Simulation summary

Task: estimate the GAM result for tetragonal Sr$_{2}$Ge$_{3}$Al$_{5}$ (P$\bar{4}$m2, #115) (remark: doubtful: it relaxed to a cell whose proportions differ from the given one's by over 8%).
Answer: formation energy 0.23 eV per atom